{"formula": "HfZr2Se6", "sg": "P-31c", "xc": "HLE17", "m_h* (harmonic average over directions) [m₀]": 0.644}
{"formula": "C8Br8O2Te2", "sg": "P-1", "xc": "r2SCAN+D3(BJ)", "remark": "doubtful", "m_h* (harmonic average over directions) [m₀]": 2.206}